We ran r2SCAN meta-GGA on Sc₂RuGe₂ (C2/m, no. 12) and found that its average atomic basin volume of scandium from Bader analysis is 11.9 Å³, its average atomic basin volume of ruthenium from Bader analysis is 21.7 Å³ and its average atomic basin volume of germanium from Bader analysis is 22.4 Å³.
When LaZn₃Ga (I4mm, no. 107) is calculated with r2SCAN meta-GGA, the ε2 at 3 eV excluding the intraband (Drude) term is 12 and the ε2 at 5 eV excluding the intraband (Drude) term is 8.7.
When TaPtS₅ (Cmcm, no. 63) is calculated with r²SCAN+rVV10, the mean imaginary dielectric constant ε₂ due to interband transitions at wavelengths of 800 to 2500 nm is 15.
We ran r2SCAN meta-GGA on Ca₅Ag₂Al (I4/mcm, no. 140) and found that its bulk resistivity times mean free path along the axis where the product is largest is 28.3 ×10⁻¹⁶ Ω m².
We ran r2SCAN meta-GGA on Y2AcS4 (Cmcm) and found that its density of states at the Fermi energy is 0.26 per eV per atom.
We ran r²SCAN+rVV10 on KTlGeSeS₂ (P-1, no. 2) and found that its n(K 3p) per atom summed over filled states is 6.0, its band center ε_3p − E_VBM of occupied K states is -13.31 eV, its n(Tl 6s) per atom summed over filled states is 1.9, its band center ε_6s − E_VBM of occupied Tl states is -4.02 eV, its n(Tl 6p) per atom summed over filled states is 1.0 and its n(Ge 4s) per atom summed over filled states is 1.2.
We ran r²SCAN+U+rVV10 on KMnPuCl₆ (P-31c, no. 163) and found that its mean atomic volume is 29.4 A^3/atom.
We ran HSE06 hybrid DFT on SrGaOsO₆ (P312, no. 149) and found that its calculated smallest direct band-gap energy Eg,dir is 1.47 eV.
We ran r2SCAN meta-GGA on La₄NiSb (P2₁/m, no. 11) and found that its n(La 5d) per atom summed over filled states is 2.2, its centroid of the occupied La 5d PDOS (EF = 0) is -1.60 eV, its n(La 4f) per atom summed over filled states is 0.1, its centroid of the occupied La 4f PDOS (EF = 0) is -1.42 eV, its n(Ni 3d) per atom summed over filled states is 8.8 and its centroid of the occupied Ni 3d PDOS (EF = 0) is -2.25 eV.
We ran r²SCAN+rVV10 on C3H6Br2Cu2N6 (P21/m) and found that its average atomic basin volume of copper from Bader analysis is 13.6 Å³, its average atomic basin volume of carbon from Bader analysis is 4.7 Å³, its average atomic basin volume of nitrogen from Bader analysis is 15.6 Å³, its average atomic basin volume of hydrogen from Bader analysis is 3.3 Å³ and its average atomic basin volume of bromine from Bader analysis is 31.9 Å³.
We ran r2SCAN meta-GGA on Pd₆Au₃Sb (P2₁/m, no. 11) and found that its mean atomic volume is 16.3 A^3/atom.
We ran r2SCAN meta-GGA on NiZn₅ (Amm2, no. 38) and found that its unscreened free-carrier plasma energy ħω_p is 7.23 eV, its smallest principal Drude plasma energy ħω_p is 6.62 eV, its first (lowest) plasmon energy is 13.11 eV, its percentage of solar radiation absorbed by an opaque slab is 30 %, its T_vis of a 10 nm film is 16 % and its width of the hyperbolic region is 0.00 eV.
When SrLa₄Se₅ (I4/mmm, no. 139) is calculated with r²SCAN+rVV10, the R at λ = 450 nm is 9 %, the R at λ = 550 nm is 21 %, the R at λ = 633 nm is 21 % and the R at λ = 650 nm is 26 %.
When ScNiPtGa (P-3m1, no. 164) is calculated with r2SCAN meta-GGA, the CIE 1976 lightness is 76, the CIELAB red-green coordinate a* is 4, the CIELAB b* (+ yellow, − blue) is 6 and the C*ab is 8.
When Sc₆CoPt₅ (Cmmm, no. 65) is calculated with r2SCAN meta-GGA (remark: metallic, and in good metals electrons carry most of the heat), the ratio of bulk to shear moduli (K/G) is 2.73, the longitudinal elastic wave velocity (vl) is 4.51 km/s, the speed of sound (transverse waves) is 2.24 km/s, the average sound velocity is 2.51 km/s, the θD is 288 K and the minimum phonon thermal conductivity is 0.74 W/(m·K).
When ZrTa₂Tc₃ (P4/mmm, no. 123) is calculated with r2SCAN meta-GGA, the R at λ = 450 nm is 58 %, the R at λ = 550 nm is 59 %, the R at λ = 633 nm is 54 % and the R at λ = 650 nm is 53 %.